{"compound": "Zn2VO3(IO4)", "space_group": "Pc", "method": "hybrid DFT (HSE06)", "calculated minimum vertical gap between the valence and conduction bands [eV]": 4.25}